CHCHO* → CHCO* + H* on Rh(100)
functional: harmonic transition-state theory on optB88-vdW//rev-vdW-DF2
remark: the same calculation in rev-vdW-DF2 missed its lab check on barriers
log10 of the rate constant of the forward reaction in s⁻¹ at 200 °C: 7.0
log10 of the rate constant of the forward reaction in s⁻¹ at 300 °C: 8.1
log10 of the rate constant of the forward reaction in s⁻¹ at 400 °C: 8.9
base-10 logarithm of the per-site reverse rate constant in s⁻¹ at 300 °C and unit coverages: 5.0

reaction SiH2Cl2* → SiH2Cl* + Cl* on Si-terminated CoSi2(111) precovered with 2.7 Me-amd per nm², 1.49 nm² cell, Me-amd: N,N'-dimethylacetamidinate
functional: harmonic transition-state theory on optB88-vdW//rev-vdW-DF2
remark: the same calculation in rev-vdW-DF2 missed its lab check on clean surfaces' barriers; the layer has a lower arrangement that the search missed; the barrier may be too low, as DFT didn't follow the whole path
log10 of the rate constant of the forward reaction in s⁻¹ at 200 °C: 10.2
log10 of the rate constant of the forward reaction in s⁻¹ at 300 °C: 10.5
log10 of the rate constant of the forward reaction in s⁻¹ at 400 °C: 10.8

reaction Mo((CH3)3CN)2(N(CH3)2)2* → Mo((CH3)3CN)2(CH3NCH2)(N(CH3)2)* + H* on Mo(321) precovered with 1.8 (CH3)3CN per nm², periodic surface cell of 1.67 square nanometres
functional: harmonic transition-state theory on optB88-vdW//rev-vdW-DF2
remark: the same calculation in rev-vdW-DF2 missed its lab check on clean surfaces' barriers; it may split as it lands; may be too fast, as any rise to the separated fragments isn't counted
log10 of the rate constant of the forward reaction in s⁻¹ at 200 °C: 6.3
log10 of the rate constant of the forward reaction in s⁻¹ at 300 °C: 7.3
log10 of the rate constant of the forward reaction in s⁻¹ at 400 °C: 8.0

surface reaction Hf(NH3)I_ads → Hf(NH3)_ads + I_ads on HfN(100), Hf/N termination
functional: harmonic transition-state theory on RPBE//rev-vdW-DF2
log10 of the rate constant of the forward reaction in s⁻¹ at 200 °C: 8.3
log10 of the rate constant of the forward reaction in s⁻¹ at 300 °C: 8.9
log10 of the rate constant of the forward reaction in s⁻¹ at 400 °C: 9.3

reaction Ru(cyclo[CH2CHCHCHCHCH])(PhEt)* → Ru(PhEt)* + cyclo[CH2CHCHCHCHCH]* on Ru(10-11), PhEt: ethylbenzene
functional: harmonic transition-state theory on RPBE//rev-vdW-DF2
remark: an adsorbate's ring lies on the surface, and has nearly left its metal; the saddle is mainly another motion than the bond's breaking
log10 of the rate constant of the forward reaction in s⁻¹ at 200 °C: 9.4
log10 of the rate constant of the forward reaction in s⁻¹ at 300 °C: 10.0
log10 of the rate constant of the forward reaction in s⁻¹ at 400 °C: 10.5

reaction Zr(cyclo[CCHCHCHCH])(CH3)2(Cp)* → Zr(CH3)2(Cp)* + cyclo[CCHCHCHCH]* on Al-terminated D023-ZrAl3(110)
functional: harmonic transition-state theory on r2SCAN+rVV10//rev-vdW-DF2
remark: the same calculation in rev-vdW-DF2 missed its lab check on barriers; no saddle was found on the path
log10 of the rate constant of the forward reaction in s⁻¹ at 200 °C: 11.1
log10 of the rate constant of the forward reaction in s⁻¹ at 300 °C: 11.5
log10 of the rate constant of the forward reaction in s⁻¹ at 400 °C: 11.7
base-10 logarithm of the per-site reverse rate constant in s⁻¹ at 300 °C and unit coverages: 10.5

CHOH(ads) → HCO(ads) + H(ads) on Al/Cu-terminated θ-CuAl2(101)
functional: harmonic transition-state theory on RPBE//rev-vdW-DF2
log10 of the rate constant of the forward reaction in s⁻¹ at 200 °C: 6.2
log10 of the rate constant of the forward reaction in s⁻¹ at 300 °C: 7.4
log10 of the rate constant of the forward reaction in s⁻¹ at 400 °C: 8.3

reaction CoCp2* → Co(Cp)* + (Cp)* on Co/Si-terminated CoSi(100) precovered with 5.1 CH3 per nm², periodic surface cell of 1.56 square nanometres
functional: harmonic transition-state theory on optB88-vdW//rev-vdW-DF2
remark: the same calculation in rev-vdW-DF2 missed its lab check on clean surfaces' barriers; a lower path may have been missed; DFT didn't follow the whole path; may be too fast, as any rise to the separated fragments isn't counted
log10 of the rate constant of the forward reaction in s⁻¹ at 200 °C: -6.8
log10 of the rate constant of the forward reaction in s⁻¹ at 300 °C: -3.2
log10 of the rate constant of the forward reaction in s⁻¹ at 400 °C: -0.7
log10 of the reactive uptake coefficient at 300 °C, excluding site blocking by the layer: -13.6

the reaction iPr-amd* → CH3CH(CH3)NCCH3* + CH3CH(CH3)N* on Ni/Si-terminated NiSi(010) (axes b < a < c), iPr-amd: N,N'-diisopropylacetamidinate
functional: harmonic transition-state theory on r2SCAN+rVV10//rev-vdW-DF2
remark: the same calculation in rev-vdW-DF2 missed its lab check on barriers
log10 of the rate constant of the forward reaction in s⁻¹ at 200 °C: 4.6
log10 of the rate constant of the forward reaction in s⁻¹ at 300 °C: 6.0
log10 of the rate constant of the forward reaction in s⁻¹ at 400 °C: 7.0
base-10 logarithm of the per-site reverse rate constant in s⁻¹ at 300 °C and unit coverages: -3.4

the reaction IrCl(CO)3* → IrCl(CO)2* + CO* on Ir(111) precovered with 5.8 NH per nm², 1.03 nm² cell
functional: harmonic transition-state theory on r2SCAN+rVV10//rev-vdW-DF2
remark: the same calculation in rev-vdW-DF2 missed its lab check on clean surfaces' barriers; a bond is so stretched that an adsorbate may be little more than its pieces; the layer rearranges into a higher form than its reference, and a lower one may exist; may be too fast, as any rise to the separated fragments isn't counted
log10 of the rate constant of the forward reaction in s⁻¹ at 200 °C: 9.4
log10 of the rate constant of the forward reaction in s⁻¹ at 300 °C: 9.9
log10 of the rate constant of the forward reaction in s⁻¹ at 400 °C: 10.2

surface reaction Al(CH3)3_ads → Al(CH3)2_ads + CH3_ads at the Al/Ru-terminated (110) surface of RuAl
functional: harmonic transition-state theory on RPBE//rev-vdW-DF2
remark: further bonds break past the saddle
log10 of the rate constant of the forward reaction in s⁻¹ at 200 °C: 11.2
log10 of the rate constant of the forward reaction in s⁻¹ at 300 °C: 11.4
log10 of the rate constant of the forward reaction in s⁻¹ at 400 °C: 11.5
base-10 logarithm of the per-site reverse rate constant in s⁻¹ at 300 °C and unit coverages: 8.3
log10 of the reactive sticking probability at 300 °C: -1.1

the reaction SiH2I2* → SiHI2* + H* on Si-terminated Mo3Si(110) precovered with 3.7 N(CH3)2 per nm², 1.35 nm² cell
functional: harmonic transition-state theory on rev-vdW-DF2
remark: this method missed its lab check on clean surfaces' barriers; the layer rearranges into a higher form than its reference, and a lower one may exist; the search may have missed a lower arrangement of the layer
log10 of the rate constant of the forward reaction in s⁻¹ at 200 °C: 10.3
log10 of the rate constant of the forward reaction in s⁻¹ at 300 °C: 10.8
log10 of the rate constant of the forward reaction in s⁻¹ at 400 °C: 11.2
base-10 logarithm of the per-site reverse rate constant in s⁻¹ at 300 °C and unit coverages: 10.3

the reaction Al(CH3CH(CH2)CH3)2(acac)* → Al(CH3CH(CH2)CH3)2* + acac* on Al-terminated NiAl(100), acac: acetylacetonate
functional: harmonic transition-state theory on optB88-vdW//rev-vdW-DF2
remark: the same calculation in rev-vdW-DF2 missed its lab check on barriers; only an estimate, as no saddle converged
log10 of the rate constant of the forward reaction in s⁻¹ at 200 °C: 3.1
log10 of the rate constant of the forward reaction in s⁻¹ at 300 °C: 5.0
log10 of the rate constant of the forward reaction in s⁻¹ at 400 °C: 6.4
base-10 logarithm of the per-site reverse rate constant in s⁻¹ at 300 °C and unit coverages: 5.8
log10 of the reactive sticking probability at 300 °C: 0.0

the reaction Ti(CH3)Cl3* → Ti(CH2)Cl3* + H* on Si/Ti-terminated C54-TiSi2(131) (axes a < b < c)
functional: harmonic transition-state theory on RPBE//rev-vdW-DF2
remark: a lower path, on which other bonds change too, may exist; it probably has a faster way to split
log10 of the rate constant of the forward reaction in s⁻¹ at 200 °C: 0.4
log10 of the rate constant of the forward reaction in s⁻¹ at 300 °C: 2.7
log10 of the rate constant of the forward reaction in s⁻¹ at 400 °C: 4.3
base-10 logarithm of the per-site reverse rate constant in s⁻¹ at 300 °C and unit coverages: 1.4
log10 of the reactive sticking probability at 300 °C: -3.6

the reaction Si3H8* → SiH3SiH2* + SiH3* on Si-terminated tetragonal WSi2(112) precovered with 8.0 Cl per nm², 1.24 nm² cell
functional: harmonic transition-state theory on r2SCAN+rVV10//rev-vdW-DF2
remark: the same calculation in rev-vdW-DF2 missed its lab check on clean surfaces' barriers; the surface itself rearranges; the layer rearranges into a lower form than its reference; the layer has a lower arrangement that the search missed; counts from the reactant's rearranged layer; the top may be too high, as its layer is in a higher form than the reactant's; may include a further rebuilding of the surface
log10 of the rate constant of the forward reaction in s⁻¹ at 200 °C: -12.1
log10 of the rate constant of the forward reaction in s⁻¹ at 300 °C: -8.1
log10 of the rate constant of the forward reaction in s⁻¹ at 400 °C: -5.4

C2H5* dissociation into CH3* + CH2* on the silicon-terminated (210) surface of HfSi (b < c < a setting)
functional: harmonic transition-state theory on r2SCAN+rVV10//rev-vdW-DF2
remark: the same calculation in rev-vdW-DF2 missed its lab check on barriers
log10 of the rate constant of the forward reaction in s⁻¹ at 200 °C: -0.1
log10 of the rate constant of the forward reaction in s⁻¹ at 300 °C: 2.2
log10 of the rate constant of the forward reaction in s⁻¹ at 400 °C: 3.9
base-10 logarithm of the per-site reverse rate constant in s⁻¹ at 300 °C and unit coverages: 0.2

reaction Ti(CH3CH(CH3)O)3* → TiO(CH3CH(CH3)O)2* + CH3CHCH3* on N/Ti-terminated TiN(100)
functional: harmonic transition-state theory on optB88-vdW//rev-vdW-DF2
remark: the same calculation in rev-vdW-DF2 missed its lab check on barriers
log10 of the rate constant of the forward reaction in s⁻¹ at 200 °C: 5.2
log10 of the rate constant of the forward reaction in s⁻¹ at 300 °C: 6.6
log10 of the rate constant of the forward reaction in s⁻¹ at 400 °C: 7.6
base-10 logarithm of the per-site reverse rate constant in s⁻¹ at 300 °C and unit coverages: 0.3